First-principles data

According to DFT-r2SCAN, a Ga atom (bonded to 4 O at 1.83 to 1.89 Å) in amorphous In-Ga-O with In:Ga = 3:1 (undefected host, quenched structure no. 8) (remark: such values missed their lab check; a learned potential made the glass) has a NQCC C_Q for Ga-71 of 25.0 MHz and an electric field gradient asymmetry parameter of 0.22. At the DFT-r2SCAN level, a Ga atom (bonded to 5 O; 3.72 Å from the defect) at an O vacancy with one H 2.3 Å away (charge -1; as H on metal; the missing O was bonded to 3 Ga; the metals nearest to the vacant site are Ga at 1.0 Å, Ga at 1.7 Å, Ga at 3.0 Å, Ga at 3.5 Å and Ga at 3.6 Å) in glassy Ga2O3 (remark: such values missed their lab check; a learned potential made the glass; metals trap two of the electrons; includes a lasting rearrangement of the glass; the sign means little, as η is near 1) shows a NQCC C_Q for Ga-71 of -14.6 MHz and an electric field gradient asymmetry parameter of 0.99.